Calculated properties

Calculations on neutral S on the Se site (S(Se)) (site 1 of 2) in ordered CdS0.25Se0.75 in Amm2 (32-atom simulation cell, with respect to the elemental phases) with MACE-MPA-0 (machine-learned potential) yield a formation enthalpy of 0.01 eV.
Calculations on neutral Nb on the Ta site (Nb(Ta)) in Nb1 Pd1 Ta1 in P4/nmm (24-atom simulation cell, with respect to the elemental phases) with PET-MAD-S 1.6 (machine-learned potential) yield a formation enthalpy of 0.03 eV.
Calculations on neutral Zn on the Zr site (Zn(Zr)) in ordered Hf0.5Zr0.5Zn2 in F-43m (24-atom simulation cell, with respect to the elemental phases) with DFT-LDA (remark: doubtful: it includes the strain energy of another functional's geometry) yield a formation enthalpy of 0.88 eV.
With AM05, we obtain for a neutral Sn vacancy (site 2 of 3) in Mg4Pd2Sn5 in P2/m (33-atom cell, from the pure elements) (remark: doubtful: it includes the strain energy of another functional's geometry) a formation enthalpy of 0.88 eV.
Calculations on neutral Au on the Ti site (Au(Ti)) (8-fold site) in ordered TiPdAuIn0.5Al0.5 in P-4m2 (32-atom simulation cell, with respect to the elemental phases) with vdW-DF3-opt1 (remark: doubtful: it includes the strain energy of another functional's geometry) yield a formation enthalpy of 1.40 eV.
With r2SCAN meta-GGA, we obtain for a neutral Ni interstitial (Ni(i)) in Al9 Cu4 Ni2 in P-3m1 (45-atom simulation cell, with respect to the elemental phases) a formation enthalpy of -0.97 eV.
With optB88-vdW, we obtain for the neutral Al vacancy (V(Al)) in Al4 Ca3 Pd4 in I-42m (33-atom simulation cell, with respect to the elemental phases) (remark: doubtful: it includes the strain energy of another functional's geometry) a formation enthalpy of 1.13 eV.
Calculations on the neutral Rb vacancy (V(Rb)) in F5 Hg2 Rb1 in Immm (32-atom simulation cell, with respect to the elemental phases) with BEEF-vdW (remark: doubtful: it includes the strain energy of another functional's geometry) yield a formation enthalpy of 5.82 eV.
With GGA-PBEsol, we obtain for the neutral Al vacancy (V(Al)) (site 3 of 6) in Ag1 Al6 Ni1 Ti4 in Imm2 (24-atom simulation cell, with respect to the elemental phases) a formation enthalpy of 2.35 eV.
With DFT-LDA, we obtain for neutral Pu on the Pt site (Pu(Pt)) in Pt1 Pu1 in Cmcm (24-atom supercell, Pt-rich conditions) (remark: doubtful: it includes the strain energy of another functional's geometry) a formation enthalpy of 3.76 eV.
Calculations on neutral Sc on the Ga site (Sc(Ga)) (site 1 of 2) in Ga2 In3 N6 Sc1 in P3m1 (36-atom simulation cell, with respect to the elemental phases) with PET-OMat-S (machine-learned potential) yield a formation enthalpy of -2.62 eV.
Calculations on neutral Li in an interstitial position (Li(i)) in Al1 N6 Sc5 in Cmmm (24-atom simulation cell, with respect to the elemental phases) with HSE06 hybrid DFT (remark: doubtful: it includes the strain energy of another functional's geometry) yield a formation enthalpy of 2.86 eV.
With PET-OMAD-S (machine-learned potential), we obtain for a neutral Ca-on-Ga antisite (8-fold site) in CaIrGa3 in I4mm (25-atom cell, from the pure elements) a formation enthalpy of 0.73 eV.
With r2SCAN meta-GGA, we obtain for neutral S on the P site (S(P)) in Ni1 P1 S1 in Pca21 (24-atom simulation cell, with respect to the elemental phases) a formation enthalpy of 0.39 eV.
With r2SCAN meta-GGA, we obtain for a neutral O vacancy (5-fold site) in Fr2TlTaO4 in Imm2 (32-atom cell, from the pure elements) (remark: doubtful: the cell isn't fully relaxed) a formation enthalpy of 5.46 eV.
With optB88-vdW, we obtain for the neutral As vacancy (V(As)) (site 2 of 7) in Al3 As7 Ga1 In3 in Imm2 (28-atom simulation cell, with respect to the elemental phases) (remark: doubtful: it includes the strain energy of another functional's geometry) a formation enthalpy of 3.31 eV.
With HSE06 hybrid DFT, we obtain for the neutral P vacancy (V(P)) (site 6 of 7) in Al6 B1 P7 in R3m (42-atom simulation cell, with respect to the elemental phases) (remark: doubtful: it includes the strain energy of another functional's geometry) a formation enthalpy of 4.50 eV.
With MACE-MPA-0 (machine-learned potential), we obtain for the neutral Rh vacancy (V(Rh)) in La1 Rh2 Zn3 in P6/mmm (36-atom simulation cell, with respect to the elemental phases) a formation enthalpy of 1.31 eV.
Calculations on a neutral Y interstitial (Y(i)) in Ca1 S1 Se1 Y1 in R3m (28-atom simulation cell, with respect to the elemental phases) with r2SCAN meta-GGA yield a formation enthalpy of 5.53 eV.
With GGA-PBEsol, we obtain for a neutral F interstitial (F(i)) in Ca1 F6 Ga1 Li1 in P312 (27-atom simulation cell, with respect to the elemental phases) a formation enthalpy of 0.91 eV.
Calculations on neutral Ta on the Ir site (Ta(Ir)) in Ir1 Ta7 in Pm-3 (32-atom supercell, Ir-rich conditions) with HSE06 hybrid DFT (remark: doubtful: it includes the strain energy of another functional's geometry) yield a formation enthalpy of 2.97 eV.
With HSE06 hybrid DFT, we obtain for neutral Xe in an interstitial position (Xe(i)) in Pt1 Rh2 S4 in I41/amd (28-atom simulation cell, with respect to the elemental phases) (remark: doubtful: it includes the strain energy of another functional's geometry) a formation enthalpy of 6.45 eV.
Calculations on the neutral Ru vacancy (V(Ru)) in Co2 Ni1 Ru1 in P4/mmm (32-atom simulation cell, with respect to the elemental phases) with r2SCAN meta-GGA yield a formation enthalpy of 1.68 eV.
With GGA-PBEsol, we obtain for the neutral Pd vacancy (V(Pd)) (next to 3 La and 6 Sn) in La1 Pd1 Sn1 in P31m (27-atom simulation cell, with respect to the elemental phases) a formation enthalpy of 2.03 eV.
With PET-OMAD-S (machine-learned potential), we obtain for the neutral Cu vacancy (V(Cu)) (next to 9 Cu and 4 Pt) in Ag1 Cu3 Pt1 in I4mm (45-atom simulation cell, with respect to the elemental phases) a formation enthalpy of 1.21 eV.
Calculations on a neutral Cd vacancy (site 1 of 2) in Cd3ZnS4 in Amm2 (32-atom cell, from the pure elements) with r2SCAN+D3(BJ) yield a formation enthalpy of 4.44 eV.
With HSE06 hybrid DFT, we obtain for the neutral Ta vacancy (V(Ta)) (16-fold site) in Cr9 Ta4 in R-3m (52-atom supercell, Cr-rich conditions) (remark: doubtful: it includes the strain energy of another functional's geometry) a formation enthalpy of 7.83 eV.
With HSE06 hybrid DFT, we obtain for the neutral Ti vacancy (V(Ti)) in Al1 Cu2 Ti1 in P2/m (36-atom simulation cell, with respect to the elemental phases) (remark: doubtful: it includes the strain energy of another functional's geometry) a formation enthalpy of 0.83 eV.
Calculations on the neutral Y vacancy (V(Y)) in Ga1 Ge3 Ir4 Y2 in P-4m2 (30-atom simulation cell, with respect to the elemental phases) with r2SCAN+SOC (remark: doubtful: it includes the strain energy of another functional's geometry) yield a formation enthalpy of 4.48 eV.
With MS-PBEl, we obtain for the neutral W vacancy (V(W)) in B4 Mo1 Nb1 W2 in Amm2 (24-atom simulation cell, with respect to the elemental phases) (remark: doubtful: it includes the strain energy of another functional's geometry) a formation enthalpy of 2.08 eV.
With MACE-MPA-0+D3(BJ) (machine-learned potential), we obtain for the neutral Ga vacancy (V(Ga)) (site 5 of 5) in Al2 As2 Ga5 P5 in Cm (28-atom simulation cell, with respect to the elemental phases) a formation enthalpy of 3.34 eV.
Calculations on the neutral Cd vacancy (V(Cd)) (site 4 of 5) in ordered Cd0.625Zn0.375S in P3m1 (48-atom simulation cell, with respect to the elemental phases) with DFT-LDA (remark: doubtful: it includes the strain energy of another functional's geometry) yield a formation enthalpy of 4.00 eV.